trirutile ZnTa$_2$O$_6$ | HSE06+D3 | electronic contribution to the dielectric constant 4.67
Cu1 In1 Te2 (I$\bar{4}$2d) | DFT-LDA | bulk modulus 56 GPa [lab value: bulk modulus 36 GPa (chalcopyrite)]